AM05 predicts that tetragonal HfRu2FeC (P4/mmm, tetragonal) has a near-Fermi-level density of states (DOS, window half-width ≈ 0.4 eV) of 0.538 states/eV per atom.

SG4 gives tetragonal Zr8Cu2GaPd (P422, tetragonal) a ΔEf of -0.30 eV/atom.